Simulation summary

With HSE12s, we obtain for the (10-10) surface plane of hexagonal Y3PtIn3Sn2 [P-62m, No. 189] (d_slab = 19.5 Å) an electronic density of states near the Fermi level (within about 0.2 eV) of 0.344 states/eV per atom. With revM06, we obtain for the Ga_Al defect in tetragonal AgAlSiS4 [I-4, No. 82] (1 in every 5 substituted) a calculated largest eigenvalue gap in the neighborhood of the Fermi level of 5.563 eV and a calculated gap between the highest occupied and lowest unoccupied levels of 5.563 eV. Calculations on the (100) surface of KH2NiPO5 [Pmn21] (11.0 Å film) with hybrid DFT (HSE06) yield a calculated band gap Eg of 4.48 eV. With optB88-vdW, we obtain for the neutral Ge_i defect in tetragonal ordered Ge0.125Si0.875 [P-4m2, No. 115] (64-atom supercell) a calculated largest eigenvalue gap in the neighborhood of the Fermi level of 0.621 eV and a calculated gap between the highest occupied and lowest unoccupied levels of 0.000 eV. With WC, we obtain for rhombohedral InSnBr3 [R-3, No. 148] a mh* (harmonic average over directions) of 0.570 mₑ. With hybrid DFT (HSE06), we obtain for Ca2Ti2S3O3 [Fmm2] a cell volume per atom of 16.0 Å³/atom. Calculations on monoclinic Sc2SbSe [C2/m, No. 12] with DFT (LDA) yield a calculated band gap Eg of 0.00 eV. Calculations on triclinic Ge4Se7O [P1, No. 1] with hybrid DFT (HSE06) yield an average distance from Se to its 2 nearest neighbors of 2.368 Å. Calculations on orthorhombic ScAgZrS4 [Imma, No. 74] with DFT (r2SCAN) yield a cell volume per atom of 22.1 Å³/atom. With optB88-vdW, we obtain for tetragonal Fe5Ir [P4/mmm, No. 123] a net magnetization of 2.24 μB per atom. With SevenNet-0 (machine-learned potential), we obtain for Cl substituting for S (next to 2 Nb and 1 W) in a sheet of NbWS2Te2 (1 in 12) a substitutional energy of 0.13 eV. Calculations on trigonal CaSnTeO6 [P312, No. 149] with DFT-PBEsol yield an elastic stiffness constant C13 of 53.69 GPa, an elastic stiffness constant C33 of 105.7 GPa, an elastic stiffness constant C44 of 42.88 GPa, a ν_VRH of 0.285, a vL (polycrystal) of 5.680 km s⁻¹ and a transverse sound velocity vt of the polycrystalline aggregate of 3.114 km s⁻¹. Calculations on the (10-10) surface plane of hexagonal Y3NiSn5 [P-62m, No. 189] (d_slab = 6.6 Å) with DFT (r2SCAN) yield a mean nearest-neighbor separation of 2.812 Å, a film thickness t from the outermost nuclear positions of 4.670 Å and a separation of the closest pair of atoms of 2.733 Å. With HISS, we obtain for hexagonal Mg4IrPtSn2 [P-6m2, No. 187] an electronic density of states near the Fermi level (within about 0.4 eV) of 0.163 states/eV per atom. Calculations on the Si_As defect in tetragonal La4Ge2As [I-42d, No. 122] (1 in every 4 substituted) with DFT-PBEsol yield an electronic density of states near the Fermi level (within about 0.4 eV) of 0.682 states/eV per atom. Calculations on the Zn_Al defect (site 2 of 2) in D022 VAl3 (1 in every 27 substituted) with DFT (r2SCAN) yield an electronic density of states near the Fermi level (within about 0.4 eV) of 0.298 states/eV per atom. Calculations on the (100) surface plane of tetragonal MnCu4S5 [I-4, No. 82] (d_slab = 12.1 Å) with BEEF-vdW (remark: doubtful: it includes the strain energy of another functional's geometry) yield a surface energy γ of 0.63 J/m2. Calculations on the (010) surface plane of monoclinic Zr2CoNi [P21/m, No. 11] (d_slab = 8.0 Å) with DFT (LDA) (remark: doubtful: it includes the strain energy of another functional's geometry) yield a surface energy γ of 2.21 J/m2. With HISS, we obtain for orthorhombic Pd3In2As [Cmc21, No. 36] a calculated band gap Eg of 0.00 eV. Calculations on the As_P defect (4-fold site) in trigonal Eu3Cu2Zn2P4 [P-3m1, No. 164] (1 in every 12 substituted) with DFT (r2SCAN) yield an electronic density of states near the Fermi level (within about 0.4 eV) of 1.444 states/eV per atom, a spin polarization P close to the Fermi level of 97.66 %, a net spin magnetic moment per cell of 63 Bohr magnetons and a maximum atom-resolved spin moment of 6.861 Bohr magnetons. Experiment gives undoped Si3N4 (amorphous) a band gap of 5.0 eV (298 K). With hybrid DFT (HSE06), we obtain for the Ir_Si defect in beta-Si3N4 (1 in every 18 substituted) a calculated largest eigenvalue gap in the neighborhood of the Fermi level of 1.743 eV, a calculated gap between the highest occupied and lowest unoccupied levels of 1.743 eV, a net spin magnetic moment per cell of 1 Bohr magnetons and a maximum atom-resolved spin moment of 0.402 Bohr magnetons. With DFT-PBEsol, we obtain for the (110) surface of InSn2Se4 [I-42d] (3.5 Å film) an electronic density of states near the Fermi level (within about 0.2 eV) of 0.348 states/eV per atom. Calculations on the (100) surface plane of orthorhombic CdHg2STe2 [Imm2, No. 44] (d_slab = 11.2 Å) with HISS+SOC yield a calculated direct gap Eg,dir of 1.285 eV. Calculations on the (11-20) surface plane of hexagonal Mg2PtAl [P63/mmc, No. 194] (d_slab = 10.9 Å) with HSE12 yield a work function φ of 4.32 eV.